Calculated properties

zinc blende ZnO with Li on 16.7% of the cation sites and Sc on 16.7% of the cation sites, stress-free, one quasi-random Zn32Li8Sc8O48 cell by r²SCAN+rVV10 → effective coordination number of oxygen 4.0, mean O bond length 1.972 Å
O-covered ZrN(100) at a coverage of 28.6 O atoms/nm², starting from the clean surface, in-plane supercell area: 0.84 nm2 by r²SCAN+rVV10 (remark: a rebuilt layer, which a real surface needn't reach; its electronic state is in doubt; the slab may be too thin) → mean net Bader charge before modification, lifted surface Zr atoms bonded to 5 added O atoms 1.99 e, ⟨q_Bader⟩ after modification, lifted surface Zr bonded to 5 added O 2.59 e, average pre-modification Zr–N bond distance over the unbroken backbonds of lifted surface Zr coordinated to 5 added O 2.294 Å, final mean length of the Zr–N back bonds that survive modification, for surface Zr lifted and bonded to 5 added O 2.070 Å
Si (Fd-3m, No. 227), W on an interstitial site at the Shockley partial with a 90° angle between Burgers vector and dislocation line, Burgers vector 1/6⟨112⟩, line along ⟨110⟩, glide plane (111), core structure: glide set, with the single-period reconstruction, one defect per 15.4 Å of line by HSE06 on r²SCAN geometries (remark: the same calculation in r2SCAN missed its lab check) → binding energy to the dislocation in charge state 0 (positive = attractive) 0.87 eV, binding energy to the dislocation in charge state +1 (positive = attractive) 0.81 eV
gas-phase reaction HfCp2Cl2 + cyclo[CH2SiH2CH2SiH2] → Hf(CH2SiH2CH2SiH2(cyclo[CHCHCHCHCH]))CpCl2, second reactant: a molecular model of a carbosilane ring of two Si; surface modeled: a low-k organosilicate by transition-state theory with Eckart tunneling on PBE0-D3(BJ)//ωB97X-D3(BJ) (remark: not checked against measurements; another of the model's groups binds in the highest saddle, which may lie too low) → log₁₀[k_∞(100 °C)/(cm³ molec⁻¹ s⁻¹)] -43.4, log₁₀[k_∞(200 °C)/(cm³ molec⁻¹ s⁻¹)] -37.6, log₁₀[k_∞(300 °C)/(cm³ molec⁻¹ s⁻¹)] -33.8, log₁₀[k_∞(400 °C)/(cm³ molec⁻¹ s⁻¹)] -31.1
Cl on O's site in amorphous In-Ga-Zn oxide (In:Ga:Zn = 1:1:4), at an O site originally bonded to Zn at 1.91 Å, Zn at 1.92 Å, In at 2.08 Å by DFT (r2SCAN) (remark: a learned potential made the glass; not checked against measurements; one site in one model; one of its charges may have a lower form; includes a lasting rearrangement of the glass) → charge-state transition level (+1/-1) under the CBM -0.94 eV
(0001)-oriented β-Si3N4 covered by OH and NH species at respective areal densities of 6.0 and 6.0 per nm², etch step (*N)2Si(OH)2 + H2O(g) + H2O(g) → (*N)Si(OH)3 + *NH + H2O(g) (H2O breaking the Si-N back bond, with a second H2O as the proton's relay; once the site has reacted with 1 H2O; the site also has a dative bond to *NH2), lateral cell size: 1.50 nm² by HSE06-D3(BJ)//r²SCAN+rVV10 (remark: not checked against measurements; a better way to the gas may need less; includes the relief of any strain from the step before; the surface is metastable, as it has a lower form) → energy required to desorb the volatile reaction product 0.43 eV
a-InGaO (In:Ga = 2:1), In atom (bonded to 5 O and 1 H; to 5 O without the defect; 2.09 Å from the defect) at interstitial H (charge -1; as H on metal; nearest metals Ga at 1.6 Å, In at 2.1 Å, Ga at 3.0 Å, Ga at 3.1 Å and Ga at 3.4 Å) by DFT (r2SCAN) (remark: not checked against measurements; a learned potential made the glass; usually not the lowest form at this charge; without the cell's charged background, about 0.2 eV higher per unit of positive charge; with the core hole its sign may differ) → initial-state In 1s core-level binding energy shift relative to the In average in the defect-free film -0.20 eV, ΔE_B(In 1s, initial state) with respect to the same site in the defect-free cell 0.03 eV
SiHCl3 on the Si-terminated (111) facet of TiSi2 (C54 structure) after preadsorption of 3.7 N(CH3)2 per nm², periodic surface cell of 1.36 square nanometres by r²SCAN+rVV10//rev-vdW-DF2 (remark: the same calculation in rev-vdW-DF2 missed its lab check on clean surfaces; a pose with a barely broken bond is lower; an adsorbed state may be short-lived) → shift in adsorption energy vs. the clean surface (positive if weaker) -0.03 eV